{"formula": "orthorhombic distrontium silicide", "xc": "r2SCAN+rVV10, averaged at 300 K", "average effective mass of holes [mₑ]": 0.70}
{"formula": "scandium chromate (Sc₂Cr₃O₁₂)", "sg": "Ia3̄d", "xc": "r²SCAN", "optical permittivity ε_opt": 3.80, "frequency of the lowest-lying optical mode [cm-1]": 52, "highest Γ-point phonon frequency including LO–TO splitting [cm-1]": 1038, "greatest of the three principal refractive indices": 1.95, "maximum principal-axis Born charge Z* for Sc [e]": 6.67}
{"formula": "HgGaBSe₄", "sg": "Pc", "xc": "r2SCAN+rVV10", "remark": "without LO-TO splitting", "highest Γ-point phonon frequency [cm-1]": 596}
{"formula": "Mo2GaC MAX phase", "sg": "P63/mmc", "xc": "r²SCAN", "RMS Fermi velocity vF,rms [10⁵ m/s]": 5.06}